Calculations on the band of the O-H stretch of hydrogen-bonded OH bonded to Hf and Si (one mode per cell) at the reacting site after the step O-H* + HfI4 → O-HfI3* + HI on α-cristobalite SiO2(101) with 4.9 single silanols per nm² (1.6 nm² cell) with PBEsol (remark: not checked against measurements; the product may have lower forms) yield an integrated IR absorption intensity per cell, polarised along the surface normal of 2.6 km/mol.
Calculations on the band of the antisymmetric N-C stretch of CH3 bonded to N (mixed with the rock of CH3 bonded to N; the 3rd highest in wavenumber of 3 such; 2 modes per cell) at the reacting site after the step Hf(NMe2)4 → Hf(NMe2)3* + NMe2* on bare AlN(10-10) (0.9 nm² cell) with PBEsol (remark: not checked against measurements; the product may have lower forms; rough, from few k-points) yield an IR intensity per cell summed over both in-plane directions of 7.3 km/mol.